crystal, functional, remark, activation energy from the adsorbed reactant [eV]
elementary step SiClI* → SiCl* + I* on the Si-terminated (011) surface of PtSi (axes b < a < c), optB88-vdW//rev-vdW-DF2, the same calculation in rev-vdW-DF2 missed its lab check, 0.09
carbon-depositing step CCCC* → CCC* + C* on mixed aluminum/iridium-terminated IrAl(110), r2SCAN+rVV10//rev-vdW-DF2, the same calculation in rev-vdW-DF2 missed its lab check, 2.54